We ran HSE06 on r2SCAN geometries (VASP) on sulfur occupying the silicon site at a single Shockley fault with (3,1) stacking on the (0001) plane of silicon carbide (space group #186) (4H polytype, Zhdanov numbers counted towards the Si face, charge 0, relative to its cubic site in the bulk) (remark: not checked against measurements; a lower structure may be missing) and found that its site energy at 0.9 Å from the fault center toward the anion face (cubic stacking) is -0.060 eV and its site energy at 1.6 Å from the fault center toward the cation face (hexagonal stacking) is 0.026 eV.